Within GGA-PBEsol, Ir3Te2Se6 in R-3, rhombohedral is found to have a ΔHf of -0.28 eV/atom. Within HSE06, with the vacuum from r²SCAN+rVV10, the (100) facet of K6CuAsO2 in C2/m, monoclinic is found to have an ionization energy (HSE06) of 1.86 eV and an EA (HSE06) of 0.40 eV. copper zinc scandium sulfide (Cu5Zn2Sc2S8) in Pm, monoclinic (pair: Cu Zn) was studied in PET-MAD, in a cluster expansion on structures that the potential relaxed and DFT didn't, where its disordering temperature from a cluster expansion fitted to a machine-learning potential equals 2104 K, its antisite fraction at 1000 K from an MLIP-based cluster expansion equals 9.6 % and its cluster-expansion ordering energy based on a machine-learned interatomic potential equals 58 meV per atom. The (100) facet of lithium zinc tantalum oxide (LiZnTa4O12) in Cmmm, orthorhombic was studied in r²SCAN, where its specific surface energy equals 0.64 J/m^2.